Compound; Space group; System; Theory; Remark; Result
cubic scandium oxide; Ia-3; vacancy–F defect pair (v_O–F_O), charge -1; DFT (r2SCAN); such values missed their lab check, which had only other elements; "initial-state chemical shift of the scandium 2p binding energy for one atom 1.4 Å from the centre of the defect, referenced to the perfect lattice -1.09 eV; initial-state chemical shift of the scandium 2p binding energy for one atom 2.8 Å from the centre of the defect, referenced to the perfect lattice 0.00 eV; initial-state Sc 2p core-level shift (CLS, binding-energy scale) from the perfect lattice for one atom in the shell 2.9 Å from the defect center, ranked 3rd of the shell's 3 site classes by decreasing value -0.70 eV; initial-state ΔEB(Sc 2p) w.r.t. perfect crystal (one atom at r = 2.9 Å from defect center, 2nd highest value of 3 site types at this r) -0.62 eV; initial-state ΔEB(Sc 2p), defective minus perfect crystal, for a single atom 2.9 Å from the defect centre (highest signed value of 3 site types there) 0.13 eV; initial-state chemical shift of the scandium 2p binding energy for one atom 3.4 Å from the centre of the defect, referenced to the perfect lattice -0.36 eV"
hydroxylated anatase TiO2(001) surface (4.7 terminal OH/nm²); -; "surface O atom (bonded to Ti, and to Ti of the adsorbate; accepting an H bond from O; 0.1 Å above the adsorbate-free surface's top heavy atom) beside the adsorbed product of the step O-H* + Ti(NEt2)4 → O-Ti(NEt2)3* + HNEt2, coverage 0.78 per nm²"; r2SCAN on r2SCAN+rVV10 geometries; "the real surface's full reconstruction is left out; the product may have lower forms"; "net Bader charge of the oxygen atom in the ground state -1.17 e; q_Bader(O) with the core hole (hole charge included) -0.74 e"
monoclinic ZrO2; P21/c; La on Zr's site next to La on Zr's site, charge -1, spin 1/2, about C1 symmetry, nucleus: O with 2 Zr at 2.18 Å and 1 La at 2.54 Å, with the most spin; r2SCAN on HSE06 geometries; "this charge is never the stable one; in a test radical the isotropic part was over 25% off the all-electron value"; "¹⁷O Fermi contact term -89.3 MHz; anisotropic part b of the ¹⁷O hyperfine interaction (A∥ = a_iso + 2b) -112 MHz"
Tb-doped polar orthorhombic HfO2 (Pca2₁) with Tb on 6.25% of cation sites and charge-compensating vacancies on 1.56% of O sites; -; stress-free, one quasi-random Hf30Tb2O63 cell; r2SCAN+rVV10; not checked against measurements; "unit-cell dimension a 5.249 Å; lattice constant b 5.035 Å; c-axis length 5.075 Å"
bare Ta(110) surface; -; N atom (bonded to 5 Ta of the surface) of reacted NF3 (split into N (on Ta) and 3 × F (on Ta)), coverage 0.81 per nm²; r2SCAN ΔSCF on r2SCAN+rVV10 geometries; "not checked against measurements; other products may be lower"; "N 1s BE shift from N with 3 bonded F neighbors in NF3 vapor (WF of the adsorbate-free surface added) -12.02 eV; nitrogen 1s chemical shift (initial-state part, relative to nitrogen bonded to 3 F in NF3 vapour, after adding the work function of the surface without adsorbates) -6.79 eV; final-state (FS) term of the N 1s CLS (ref. N bound to 3 F in NF3 gas, adsorbate-free surface WF added) -5.23 eV"
zinc-blende GaAs; F-43m; interstitial Si, neutral, 1e20 defects/cm³; r2SCAN + T-matrix and Boltzmann transport; "this method missed its lab check; its structure depends on the supercell's size"; "LTC at room temperature with a 20 nm boundary MFP 4.94 W/(m K); LTC at room temperature with a 100 nm boundary MFP 8.29 W/(m K); LTC at room temperature with a 1000 nm boundary MFP 11.2 W/(m K)"
the gas-phase dissociation Nb(tBu)F4⁻ → Nb(tBu)F3 + F⁻; -; -; ωB97M-V//ωB97X-D3(BJ); not checked against measurements; energy of dissociation at 0 K 3.68 eV
6-atom manganese nucleus on clean WC(0001) (W-terminated); -; lowest flat-lying form; r2SCAN+rVV10; -; "minimum Mn–Mn distance within the cluster 2.74 Å; nearest-neighbour distance to surface W 2.65 Å; total Bader charge of the cluster 0.77 e; μ_spin(cluster), Hirshfeld 8.8 μB; E_adh, frozen free-cluster reference (positive = bound) 14.61 eV"
diamond (Fd-3m) with B on 0.781% of the C sites (1.4×10²¹ cm⁻³); -; periodic array of neutral dopants, at the undoped r2SCAN lattice, no spin-orbit coupling; TASK on r2SCAN geometries; the same calculation in HSE06 missed its lab check; calculated shift in bandgap energy from the undoped to the doped crystal (host-like band edges) -0.099 eV
cleavage of CH2NH* into CH2N* and H* on Al/Cu-terminated η2-CuAl(001) (setting with b shortest and a longest); -; -; harmonic transition-state theory on rev-vdW-DF2; this method missed its lab check on barriers; "decadic logarithm of the forward rate coefficient in s⁻¹ at 200 °C -3.1; decadic logarithm of the forward rate coefficient in s⁻¹ at 300 °C 0.1; decadic logarithm of the forward rate coefficient in s⁻¹ at 400 °C 2.4; log10 of the reverse rate constant in s⁻¹ at 300 °C, per site at unit coverages 3.0; log10 γ at 300 °C, γ = reaction probability per gas-surface collision -0.1"
amorphous Ga-Zn oxide (Ga:Zn = 2:1); -; "O atom (bonded to 2 Ga and 1 Zn; 2.99 Å from the defect) at an O vacancy with one H 3.6 Å away (charge -1; as H on metal; the missing O was bonded to 2 Ga and 1 Zn; the metals nearest to the vacant site are Ga at 1.5 Å, Ga at 1.6 Å, Zn at 2.1 Å, Ga at 3.2 Å and Ga at 3.2 Å)"; DFT (r2SCAN); "not checked against measurements; a learned potential made the glass; metals trap two of the electrons; includes a lasting rearrangement of the glass; without the cell's charged background, about 0.2 eV higher per unit of positive charge; with the core hole its sign may differ"; "ΔEB(O 1s, initial state) with respect to the pristine-film O average -0.50 eV; initial-state ΔBE(O 1s) vs. the same atom without the defect -0.29 eV"
BP (boron phosphide); F-43m; calcium on a boron site at a coherent twin boundary (CTB) on (111), a rotation twin, charge -1; r2SCAN (VASP); -; "minimum Ca–P separation for the site nearest the fault plane 2.428 Å; distance of the Ca atom from its nominal position when occupying the site nearest the fault plane 0.63 Å; minimum Ca–P distance far from the fault plane 2.436 Å; distance of the Ca atom from its ideal site in the bulk-like region far from the fault 0.68 Å"
RuAl(110)/Pca2_1-Hf0.5Zr0.5O2(001)/RuAl(110) heterostructure under short-circuit boundary conditions; -; 8 cation planes thick, ordered alloy, CsCl-type RuAl strained to fit the film, abrupt single-domain model, polarization counted from cubic fluorite, with 1/2 O added for each outermost cation at its top interface; PBEsol with a finer k-mesh on r2SCAN+rVV10 geometries; not checked against measurements; energy of the up-polarized state relative to the down-polarized state -0.23 J/m^2
Al3Sc (scandium trialuminide); Pm-3m; randomly distributed substitutional Nb on Sc sites, 12.0 per 100 lattice sites, or 48% of the Sc sites; DFT-PBEsol; -; "ρ 3.80 g/cc; relative volume difference from the pristine crystal with the same number of sites (uncertain by 0.5 percentage points or more) -4.0 %"
tetragonal lead titanate; -; Cr interstitial defect (Cr_i), with the pure elements as reservoirs; hybrid DFT (HSE06); "a lower state may be missing; a hybrid suits this metal reservoir poorly; not checked against measurements"; formation energy for EF in the middle of the band gap -0.56 eV
gaseous AlH2F; -; name: fluorodihydridoaluminium; G0W0@ωB97X-D3(BJ)//ωB97X-D3(BJ); -; binding energy of occupied level 1, counted from the highest, with levels of like energy grouped 11.9 eV